Computed values

* silicon monotelluride (space group Pnma): r2SCAN+rVV10 density ρ 4.83 g/cm³, energy above the convex hull of competing phases 353 meV per atom, atomisation energy per atom 3.39 eV atom⁻¹, density of states at the Fermi level 0.02 per eV per atom
* marcasite-type RuSb2 (space group Pnnm): r2SCAN density ρ 8.87 g/cm³, energy above the convex hull of competing phases -139 meV per atom, atomisation energy per atom 4.08 eV atom⁻¹; vs measured: density 9.18 g/cm³ (loellingite, 298 K)